When Al[N(CH₃)₂]3 adsorbate on CoAl(110) with mixed Al/Co termination is calculated with detailed balance with unit sticking on optB88-vdW//rev-vdW-DF2 (remark: the same calculation in rev-vdW-DF2 missed its lab check on binding energies), the desorption rate constant at 200 °C, log10(k/s⁻¹) is -8.9, the desorption rate constant at 300 °C, log10(k/s⁻¹) is -4.0 and the desorption rate constant at 400 °C, log10(k/s⁻¹) is -0.7. We ran r²SCAN+rVV10 on the reaction Si-O + HCl → Si-Cl + H-O of one molecule with one Si-O bond in organosilicate glass (SiCOH) with CH2 as a quarter of its bridges (modelled as Si32C16O48H32) (at one 1.62 Å bond picked as typical, with the attacked Si bonded to 4 O, and the leaving O to 2 Si at an angle of 144° to the bond) (remark: the glass is a bond-switching model; the attacked bond doesn't fully break) and found that its transition-state ΔZPE with respect to the free molecule and the bare glass is 0.13 eV and its ZPE(products) − ZPE(free reactant molecule) − ZPE(empty glass) is 0.15 eV. When the reaction H2S(g) → SH* + H* (dissociative adsorption) at the two atoms of one dimer (bare Si and bare Si) on otherwise Cl-covered Si(001)-2×1 (2.36 nm² cell) is calculated with HSE06-D3(BJ)//r²SCAN+rVV10 with a ωB97M-V cluster correction (remark: not checked against measurements), the precursor-state adsorption energy before reaction (negative = bound) is -1.23 eV and the ΔE_rxn from the separated reactants to the product is -2.85 eV. We ran PBE0-D3(BJ)/SMD//B3LYP-D4 on the acid hydrolysis of the Si-O bond in Si(CH₃)₃-OSi(CH₃)₃ by aqueous H₃O⁺ (3 extra explicit H2O, [etchant] = 1 M, direct route, no adduct) (remark: this method missed its lab check; probably too high, as the hydronium must stay beside the bond) and found that its free energy of the pre-reaction complex with respect to the isolated reactants at 25 °C is 24.7 kJ/mol and its ΔGPC relative to isolated reactants (T = 25 °C) is 38.5 kJ/mol. We ran GGA-PBEsol on Li migration by the interstitial mechanism in diamond-cubic Ge (space group Fd-3m) (path: the lowest for long-range travel, charge +1) (remark: the same calculation in r2SCAN missed its lab check) and found that its lowest principal component of the activation elastic dipole tensor, transition state minus the orientation average of the ground state (positive if the crystal expands) is -0.4 eV, its middle eigenvalue of ΔP = P_saddle − ⟨P_ground state⟩, with ⟨ ⟩ the average over orientations (positive for lattice expansion) is 2.0 eV and its ΔP_max, largest principal elastic dipole of the transition state after subtracting the orientation-averaged ground-state dipole (positive for dilatation of the crystal) is 2.0 eV. We ran ωB97M-V without VV10//ωB97X-D3(BJ) on gaseous MoCpMe (name: (cyclopentadienyl)(methyl)molybdenum) and found that its μ_tot is 1.49 D. We ran GGA-PBEsol on cluster of 2 Ag atoms on freestanding single-layer MoS₂ with one S vacancy per 16 top-layer S sites (lowest-energy structure found, unreacted with the surface) (remark: the same calculation in r2SCAN+rVV10 missed its lab check; each separated part has a vacancy of its own; a much lower form may have been missed; the flat form isn't level) and found that its Eb = [n E_adatom/slab − E_cluster/slab − (n − 1) E_slab]/n is -0.68 eV and its single-atom removal energy, referenced to an isolated adatom on the surface is -1.37 eV. We ran HSE06-D3(BJ)//r²SCAN+rVV10 on the reaction O-H* + MoO2Br2 → O-MoO2Br* + HBr at a full inhibitor layer of aniline (bound by aniline + OH* → C6H6N* + H2O; 4.5 per nm²) on amorphous Al₂O₃ surface with an OH density of 7.2 nm⁻² (lateral cell area: 1.11 nm²) (remark: not checked against measurements; one patch of a glass that a learned potential made; the slab has a lower form; the top may be a constrained point on the way into the layer) and found that its transition-state energy relative to the separated reactants is 1.01 eV and its shift of the transition-state energy by the inhibitor, inhibited less uninhibited surface, each at its best site is 2.17 eV. When the Ar + I system (two neutral atoms in free space) (lowest state found, E(AB) − E(A) − E(B)) is calculated with scalar-relativistic r²SCAN (remark: not checked against measurements), the E_int at R = 3.25 Å is 0.011 eV and the E_int at R = 3.5 Å is -0.016 eV. When scandium-doped wurtzite GaN (41.7% of cation sites) with dopants only in alternate basal planes (relaxed lattice, Ga₂₈Sc₂₀N₄₈ simulation cell, single ferroelectric domain) is calculated with r²SCAN+rVV10, the clamped-ion term e33^(0) is -0.92 C m⁻², the internal-relaxation part of the piezoelectric stress coefficient e33 is 2.38 C m⁻² and the clamped-ion elastic stiffness C33 is 334 GPa. When a freestanding (0001)-oriented film of wurtzite GaN (P63mc, 3 cation layers thick) (2×2 cell, with 1 × (N³⁻ added on the positive face and N³⁻ taken off on the negative face) per 35 Å² cell) is calculated with r²SCAN+rVV10 (remark: not checked against measurements), the longitudinal surface stress along the 6.37 Å edge of the surface cell (negative if compressive) is -0.32 N/m, the tension-positive surface stress at right angles to the cell's 6.37 Å side is -0.33 N/m and the magnitude of the shear component of the surface stress along the 6.37 Å axis is 0.01 N/m. We ran r²SCAN on HSE06 geometries on Zrᵢ in m-ZrO₂ (charge +3, spin 1/2, about C1 symmetry, nucleus: Zr with 7 O at 2.03 to 2.38 Å and 1 Zr at 2.57 Å, part of the defect and with the most spin) (remark: hardly checked against measurements for such a metal; much of the isotropic part may be the PAW potential's error; the isotropic part is numerically unsure by about 3 MHz; the orbital term is left out, and may be large; the isotropic part lacks core polarization; in a test radical the isotropic part was over 25% off the all-electron value) and found that its a_iso(⁹¹Zr) is 21.7 MHz.